formula; space group; system; method; result
Dy4 Hg1 S2 (1 3 0); Cmcm; -; DFT-r2SCAN; WF 3.2 eV
Si1 Ta1 Ti1; I4/mmm; double counting: fixed, bands: r2scan, kelvin: 600; r²SCAN+DMFT at 600 K with a fixed double counting, paramagnetic; "DMFT gap in the paramagnetic phase 0.0 eV; DMFT quasiparticle mass enhancement m*/mb 1.19; DMFT local moment m_loc on long timescales 0.18 μB; equal-time local moment from DMFT 1.628 μB"
Cu1 Ge1 Li1; P4/nmm; -; DFT-r2SCAN; "ρ_calc 5.01 g/cm3; energy relative to competing phases 103 meV per atom; energy of cohesion 3.26 eV per atom; electronic density of states at the Fermi level N(EF) 0.41 per eV per atom"
Ti3MoRh; Cmcm; (001) surface; DFT-r2SCAN; γ_surf 2.2 J/m²